Calculated properties

| crystal | symmetry | system | theory | remark | result |
|---|---|---|---|---|---|
| antiferrodistortive SrTiO₃ | - | Ag-for-Ti substitution, charge 0, spin 1/2, about C1 symmetry, nucleus: O with 1 Ti at 1.87 Å, 1 Ag at 2.10 Å and 3 Sr at 2.57 to 2.78 Å, 2.1 Å from the atom with the most spin | r²SCAN on HSE06 geometries | this charge is never the stable one; some of the distortion may be the host's own; in a test radical the isotropic part was over 25% off the all-electron value | isotropic ¹⁷O hyperfine coupling a -88.2 MHz; axial ¹⁷O hyperfine coupling b (A∥ = a + 2b) -33.3 MHz |
| sapphire (Al₂O₃) | - | complex formed by a Hf-for-Al substitution and an O self-interstitial, charge 0, spin 1/2, about C1 symmetry, nucleus: O with 2 O at 1.88 to 2.12 Å, 2 Al at 1.89 to 1.91 Å and 1 Hf at 2.08 Å, part of the defect, 1.88 Å from the atom with the most spin | DD-PBE0 on HSE06 geometries | this charge is never the stable one | isotropic ¹⁷O hyperfine coupling a -122 MHz; axial ¹⁷O hyperfine coupling b (A∥ = a + 2b) -69.8 MHz; quadrupole coupling eQVzz/h of ¹⁷O -6.13 MHz; net spin on the atom (in its Voronoi cell) 0.400 electrons |
| rutile GeO2 | P42/mnm | W on Ge's site, charge +1, spin 1/2, about D2h symmetry, nucleus: O with 3 Ge at 1.85 to 1.92 Å, 4.51 Å from the atom with the most spin, mean of 4 alike | r²SCAN on HSE06 geometries | in a test radical the isotropic part was over 25% off the all-electron value | isotropic ¹⁷O hyperfine coupling a -2.20 MHz; axial ¹⁷O hyperfine coupling b (A∥ = a + 2b) -0.59 MHz |
| MgO | Fm-3m | N on O's site next to Ti on Mg's site, charge +2, spin 1/2, about C2v symmetry, nucleus: O with 1 Ti at 2.01 Å and 5 Mg at 2.14 to 2.23 Å, 4.01 Å from the atom with the most spin | hybrid DFT (HSE06) | - | isotropic ¹⁷O hyperfine coupling a 2.17 MHz; axial ¹⁷O hyperfine coupling b (A∥ = a + 2b) 0.23 MHz; quadrupole coupling eQVzz/h of ¹⁷O -0.55 MHz; field-gradient asymmetry η 0.10; net spin on the atom (in its Voronoi cell) -0.002 electrons; net p spin on the atom (in its PAW sphere) -0.002 electrons |
| m-ZrO₂ | - | Os-for-Zr substitution, charge -3, spin 1/2, about C1 symmetry, nucleus: O with 2 Zr at 2.03 to 2.18 Å and 1 Os at 2.09 Å, 2.09 Å from the atom with the most spin | r²SCAN on HSE06 geometries | this charge is never the stable one; in a test radical the isotropic part was over 25% off the all-electron value | isotropic ¹⁷O hyperfine coupling a 0.09 MHz; axial ¹⁷O hyperfine coupling b (A∥ = a + 2b) -1.18 MHz |
| monoclinic HfO₂ | P2₁/c, #14 | complex formed by a Ta-for-Hf substitution and a N interstitial, charge +1, spin 1/2, about C1 symmetry, nucleus: O with 4 Hf at 2.13 to 2.29 Å, 2.79 Å from the atom with the most spin | hybrid DFT (HSE06) | this charge is never the stable one | isotropic ¹⁷O hyperfine coupling a -5.28 MHz; axial ¹⁷O hyperfine coupling b (A∥ = a + 2b) -2.09 MHz; quadrupole coupling eQVzz/h of ¹⁷O -0.81 MHz; field-gradient asymmetry η 0.55; net spin on the atom (in its Voronoi cell) 0.011 electrons; net s spin on the atom (in its PAW sphere) 0.001 electrons |
| ZrSiO4 | I41/amd | La on Zr's site next to La on Zr's site, charge +2, spin 2, about C2 symmetry, nucleus: O with 1 Si at 1.66 Å, 1 Zr at 2.15 Å and 1 La at 2.73 Å, 5.14 Å from the atom with the most spin, mean of 2 alike | DD-PBE0 on HSE06 geometries | the defect's images may have set the spin's place | isotropic ¹⁷O hyperfine coupling a -16.1 MHz; axial ¹⁷O hyperfine coupling b (A∥ = a + 2b) -20.5 MHz; quadrupole coupling eQVzz/h of ¹⁷O -8.35 MHz; net spin on the atom (in its Voronoi cell) 0.506 electrons |
| ordered Hf₀.₅Zr₀.₅O₂ | Pc, #7 | S-for-O substitution, polar orthorhombic phase, Hf and Zr in alternate (001) planes, charge +1, spin 1/2, on the O site with 2 Hf and 1 Zr at a mean 2.11 Å, about C1 symmetry, nucleus: O with 2 Zr at 2.05 to 2.14 Å and 1 Hf at 2.14 Å, 3.02 Å from the atom with the most spin | r²SCAN on HSE06 geometries | this charge is never the stable one; in a test radical the isotropic part was over 25% off the all-electron value | isotropic ¹⁷O hyperfine coupling a -6.82 MHz; axial ¹⁷O hyperfine coupling b (A∥ = a + 2b) -3.18 MHz |
| bixbyite In2O3 | Ia-3 | N on O's site next to a vacancy of In, charge 0, spin 1, on the In site with 6 O at a mean 2.19 Å, about C1 symmetry, nucleus: O with 4 In at 2.17 to 2.22 Å, 2.91 Å from the atom with the most spin | DD-PBE0 on HSE06 geometries | - | isotropic ¹⁷O hyperfine coupling a -7.18 MHz; axial ¹⁷O hyperfine coupling b (A∥ = a + 2b) -1.58 MHz; net spin on the atom (in its Voronoi cell) 0.029 electrons |
| monoclinic Ga₂O₃ | - | Sr-for-Ga substitution, charge 0, spin 1/2, on the Ga site with 6 O at a mean 2.00 Å, about C1 symmetry, nucleus: O with 3 Ga at 1.86 to 2.05 Å, 2.38 Å from the atom with the most spin | DD-PBE0 on HSE06 geometries | a lower, rearranged state exists | isotropic ¹⁷O hyperfine coupling a -67.2 MHz; axial ¹⁷O hyperfine coupling b (A∥ = a + 2b) -48.4 MHz; quadrupole coupling eQVzz/h of ¹⁷O 2.96 MHz; net spin on the atom (in its Voronoi cell) 0.292 electrons |
| HfSiO₄ | I4₁/amd, #141 | complex formed by a Si-on-Hf antisite and a Si-on-Hf antisite, charge -1, spin 1/2, about C1 symmetry, nucleus: O with 2 Si at 1.68 to 1.79 Å and 1 Hf at 2.27 Å, 1.79 Å from the atom with the most spin | r²SCAN on HSE06 geometries | this charge is never the stable one; in a test radical the isotropic part was over 25% off the all-electron value | isotropic ¹⁷O hyperfine coupling a -35.3 MHz; axial ¹⁷O hyperfine coupling b (A∥ = a + 2b) -8.53 MHz |
| ZnO | - | Te-for-O substitution, charge +1, spin 1/2, about C1 symmetry, nucleus: O with 4 Zn at 1.94 to 2.00 Å, 3.37 Å from the atom with the most spin | DD-PBE0 on HSE06 geometries | - | isotropic ¹⁷O hyperfine coupling a -18.2 MHz; axial ¹⁷O hyperfine coupling b (A∥ = a + 2b) -9.54 MHz; quadrupole coupling eQVzz/h of ¹⁷O -0.94 MHz; net spin on the atom (in its Voronoi cell) 0.059 electrons |